* pair of neutral Sr and Os atoms in vacuum, for the lowest-energy unrestricted determinant found: scalar-relativistic r2SCAN total spin squared ⟨S²⟩ at an interatomic distance of 0.35 Å 2.11, total spin squared ⟨S²⟩ at an interatomic distance of 0.4 Å 2.01, total spin squared ⟨S²⟩ at an interatomic distance of 0.45 Å 0.00, total spin squared ⟨S²⟩ at an interatomic distance of 0.5 Å 0.00, total spin squared ⟨S²⟩ at an interatomic distance of 0.6 Å 0.00, total spin squared ⟨S²⟩ at an interatomic distance of 0.7 Å 0.00
* pair of neutral Si and Mo atoms in vacuum, for the lowest-energy unrestricted determinant found: scalar-relativistic r2SCAN total spin squared ⟨S²⟩ at an interatomic distance of 0.2 Å 2.00, total spin squared ⟨S²⟩ at an interatomic distance of 0.25 Å 2.00, total spin squared ⟨S²⟩ at an interatomic distance of 0.3 Å 2.00, total spin squared ⟨S²⟩ at an interatomic distance of 0.35 Å 2.00, total spin squared ⟨S²⟩ at an interatomic distance of 0.4 Å 0.00, total spin squared ⟨S²⟩ at an interatomic distance of 0.45 Å 0.00
* an isolated pair of neutral F and Ti atoms, lowest electronic state found, spin-unrestricted: scalar-relativistic r2SCAN total spin squared ⟨S²⟩ at an interatomic distance of 0.125 Å 0.75, total spin squared ⟨S²⟩ at an interatomic distance of 0.15 Å 0.75, total spin squared ⟨S²⟩ at an interatomic distance of 0.2 Å 0.75, total spin squared ⟨S²⟩ at an interatomic distance of 0.25 Å 0.75, total spin squared ⟨S²⟩ at an interatomic distance of 0.3 Å 0.75, total spin squared ⟨S²⟩ at an interatomic distance of 0.35 Å 0.75
* pair of neutral Al and Hg atoms in vacuum, for the lowest-energy unrestricted determinant found: scalar-relativistic r2SCAN total spin squared ⟨S²⟩ at an interatomic distance of 2 Å 0.76, total spin squared ⟨S²⟩ at an interatomic distance of 2.2 Å 0.76, total spin squared ⟨S²⟩ at an interatomic distance of 2.4 Å 0.76, total spin squared ⟨S²⟩ at an interatomic distance of 2.6 Å 0.76
* an isolated pair of neutral F and As atoms, lowest electronic state found, spin-unrestricted: scalar-relativistic r2SCAN total spin squared ⟨S²⟩ at an interatomic distance of 0.45 Å 2.03, total spin squared ⟨S²⟩ at an interatomic distance of 0.5 Å 2.01, total spin squared ⟨S²⟩ at an interatomic distance of 0.6 Å 0.00, total spin squared ⟨S²⟩ at an interatomic distance of 0.7 Å 2.01, total spin squared ⟨S²⟩ at an interatomic distance of 0.8 Å 2.01, total spin squared ⟨S²⟩ at an interatomic distance of 0.9 Å 2.01
* system of two uncharged Cd atoms in free space, for the lowest-energy unrestricted determinant found: scalar-relativistic r2SCAN total spin squared ⟨S²⟩ at an interatomic distance of 2.4 Å 0.00, total spin squared ⟨S²⟩ at an interatomic distance of 2.6 Å 0.00, total spin squared ⟨S²⟩ at an interatomic distance of 2.8 Å 0.00, total spin squared ⟨S²⟩ at an interatomic distance of 3 Å 0.00
* an isolated pair of neutral Cs and Ta atoms, lowest electronic state found, spin-unrestricted: scalar-relativistic r2SCAN total spin squared ⟨S²⟩ at an interatomic distance of 1.5 Å 6.02, total spin squared ⟨S²⟩ at an interatomic distance of 1.6 Å 6.02, total spin squared ⟨S²⟩ at an interatomic distance of 1.8 Å 6.03, total spin squared ⟨S²⟩ at an interatomic distance of 2 Å 6.04, total spin squared ⟨S²⟩ at an interatomic distance of 2.2 Å 12.01, total spin squared ⟨S²⟩ at an interatomic distance of 2.4 Å 12.01
* an isolated pair of neutral Ga and W atoms, lowest electronic state found, spin-unrestricted: scalar-relativistic r2SCAN total spin squared ⟨S²⟩ at an interatomic distance of 0.35 Å 0.76, total spin squared ⟨S²⟩ at an interatomic distance of 0.4 Å 0.76, total spin squared ⟨S²⟩ at an interatomic distance of 0.45 Å 0.76, total spin squared ⟨S²⟩ at an interatomic distance of 0.5 Å 0.76, total spin squared ⟨S²⟩ at an interatomic distance of 0.6 Å 0.76, total spin squared ⟨S²⟩ at an interatomic distance of 0.7 Å 0.76
* an isolated pair of neutral H and He atoms, lowest electronic state found, spin-unrestricted: scalar-relativistic r2SCAN total spin squared ⟨S²⟩ at an interatomic distance of 0.05 Å 0.75, total spin squared ⟨S²⟩ at an interatomic distance of 0.07 Å 0.75, total spin squared ⟨S²⟩ at an interatomic distance of 0.1 Å 0.75, total spin squared ⟨S²⟩ at an interatomic distance of 0.125 Å 0.75, total spin squared ⟨S²⟩ at an interatomic distance of 0.15 Å 0.75, total spin squared ⟨S²⟩ at an interatomic distance of 0.2 Å 0.75
* an isolated pair of neutral Sr and Ba atoms, lowest electronic state found, spin-unrestricted: scalar-relativistic r2SCAN total spin squared ⟨S²⟩ at an interatomic distance of 3.75 Å 1.21
* pair of neutral Ar and Xe atoms in vacuum, for the lowest-energy unrestricted determinant found: scalar-relativistic r2SCAN total spin squared ⟨S²⟩ at an interatomic distance of 3.25 Å 0.00, total spin squared ⟨S²⟩ at an interatomic distance of 3.5 Å 0.00, total spin squared ⟨S²⟩ at an interatomic distance of 3.75 Å 0.00
* pair of neutral Cl and Te atoms in vacuum, for the lowest-energy unrestricted determinant found: scalar-relativistic r2SCAN total spin squared ⟨S²⟩ at an interatomic distance of 1.2 Å 0.76, total spin squared ⟨S²⟩ at an interatomic distance of 1.3 Å 0.76, total spin squared ⟨S²⟩ at an interatomic distance of 1.4 Å 0.76, total spin squared ⟨S²⟩ at an interatomic distance of 1.5 Å 0.76, total spin squared ⟨S²⟩ at an interatomic distance of 1.6 Å 0.76, total spin squared ⟨S²⟩ at an interatomic distance of 1.8 Å 0.76